First-principles data

BLYP+D3 run on Cu4AlGa3Se2Te6 (P1) (remark: doubtful: it includes the strain energy of another functional's geometry) finished: energy of mixing from Cu2Ga2SeTe3 and Cu2Al2SeTe3 in the Cm structure = 0.213 meV/atom